Computed values

learned potential, on a structure that it relaxed and DFT didn't run on LaIrAgGe2(001) slab in P4/nmm finished: adsorption energy of C by a learned potential, which relaxed the structure = 3.36 eV, adsorption energy of CH3 by a learned potential, which relaxed the structure = 0.84 eV, adsorption energy of C less that of CH3 by a learned potential, which relaxed the structure = 2.53 eV